First-principles data

At the PBEsol, with the gap widened to HSE06's level, zinc-blende InP (F-43m) (carriers: electrons) shows a high-frequency dielectric constant with the band gap corrected to the HSE06 value of 9.5 and a total (electronic + ionic) dielectric constant with the gap shifted to that of HSE06 of 12.5.